Simulation summary

1. NH3* dissociation into NH2* + H* on the Ir(211) surface at an acac coverage of 1.6 nm⁻², 1.82 nm² cell, acac: acetylacetonate: harmonic transition-state theory on rev-vdW-DF2 (remark: this method missed its lab check on clean surfaces' barriers; the layer rearranges into a lower form than its reference; the layer has a lower arrangement that the search missed; counts from the reactant's rearranged layer; the search may have missed a lower arrangement of the layer) base-10 logarithm of the forward reaction rate constant in s⁻¹ at 200 °C 2.7, base-10 logarithm of the forward reaction rate constant in s⁻¹ at 300 °C 4.5, base-10 logarithm of the forward reaction rate constant in s⁻¹ at 400 °C 5.8
2. reaction Ni(cyclo[CCHCHCHCH])(Cp)* → Ni(Cp)* + cyclo[CCHCHCHCH]* on Al/Ni-terminated NiAl(110): harmonic transition-state theory on optB88-vdW//rev-vdW-DF2 (remark: the same calculation in rev-vdW-DF2 missed its lab check on barriers; an adsorbate's ring lies on the surface, and has nearly left its metal; the saddle has no imaginary mode on a rigid slab) base-10 logarithm of the forward reaction rate constant in s⁻¹ at 200 °C 8.7, base-10 logarithm of the forward reaction rate constant in s⁻¹ at 300 °C 9.4, base-10 logarithm of the forward reaction rate constant in s⁻¹ at 400 °C 9.8
3. CH3CH(CH3)OH* → CH3CH(CH2)OH* + H* on Ru(0001) with 1.9 nm⁻² of preadsorbed 1,3-cyclohexadiene, 1.59 nm² cell, chd: 1,3-cyclohexadiene: harmonic transition-state theory on rev-vdW-DF2 (remark: this method missed its lab check on clean surfaces' barriers; may be too fast, as any rise to the separated fragments isn't counted) base-10 logarithm of the forward reaction rate constant in s⁻¹ at 200 °C 5.5, base-10 logarithm of the forward reaction rate constant in s⁻¹ at 300 °C 6.6, base-10 logarithm of the forward reaction rate constant in s⁻¹ at 400 °C 7.5
4. the reaction Mo(CH2CHCH2)4* → Mo(CH2CHCH2)3(CH2CHCH)* + H* on Mo(110) precovered with 11.4 H per nm², 1.75 nm² cell: harmonic transition-state theory on optB88-vdW//rev-vdW-DF2 (remark: the same calculation in rev-vdW-DF2 missed its lab check on clean surfaces' barriers; may be too fast, as any rise to the separated fragments isn't counted) base-10 logarithm of the forward reaction rate constant in s⁻¹ at 200 °C 8.8, base-10 logarithm of the forward reaction rate constant in s⁻¹ at 300 °C 9.4, base-10 logarithm of the forward reaction rate constant in s⁻¹ at 400 °C 9.8
5. elementary step RhCl(CO)2* → RhCl(CO)* + CO* over Rh(211) in the presence of 7.5 preadsorbed CH3 species per nm², 1.07 nm² surface supercell: harmonic transition-state theory on r2SCAN+rVV10//rev-vdW-DF2 (remark: the same calculation in rev-vdW-DF2 missed its lab check on clean surfaces' barriers; the layer rearranges into a higher form than its reference, and a lower one may exist; the slab's lower magnetic state isn't used; may be too fast, as any rise to the separated fragments isn't counted) base-10 logarithm of the forward reaction rate constant in s⁻¹ at 200 °C 8.2, base-10 logarithm of the forward reaction rate constant in s⁻¹ at 300 °C 9.1, base-10 logarithm of the forward reaction rate constant in s⁻¹ at 400 °C 9.7, log₁₀ of the reaction probability per gas-surface collision at 300 °C, without blocking by the layer 0.0
6. MoF5* → MoF4* + F* on Si-terminated tetragonal MoSi2(112) with 14.5 F/nm² preadsorbed, 1.24 nm² surface supercell: harmonic transition-state theory on rev-vdW-DF2 (remark: this method missed its lab check on clean surfaces' barriers; the surface itself rearranges; the layer rearranges into a lower form than its reference; an adsorbed state may be short-lived; it may split as it lands; the layer has a lower arrangement that the search missed; counts from the reactant's rearranged layer; the top may be too high, as its layer is in a higher form than the reactant's; may include a further rebuilding of the surface; may be too fast, as any rise to the separated fragments isn't counted) base-10 logarithm of the forward reaction rate constant in s⁻¹ at 200 °C -6.8, base-10 logarithm of the forward reaction rate constant in s⁻¹ at 300 °C -3.9, base-10 logarithm of the forward reaction rate constant in s⁻¹ at 400 °C -1.8